| crystal | case | theory | remark | log10 of the uptake rate on W(110) over that on Si3N4 (250 °C) | log10 of the uptake rate on W(110) over that on Si3N4 (400 °C) | log10 of the uptake rate on W(110) over that on Si3N4 (550 °C) |
|---|---|---|---|---|---|---|
| bare W(110) against amorphous Si3N4 having 4.3 NH2 and 4.3 NH sites per nm² | initial uptake of WCl5 after the inhibitor aniline (100 Pa; a layer with a one-molecule gap in each cell wherever it stays), gas-phase precursor at a pressure of 10 Pa | transition-state theory on r2SCAN+rVV10 (no better than guessing on published processes) | this method missed its lab check on sticking probabilities; first steps on ideal surfaces, not a film's selectivity; one patch of a glass that a learned potential made; the slab has a lower form; this approach missed its lab check on selectivity; uptake on W(110) may be too high | 0.0 | 0.0 | 0.0 |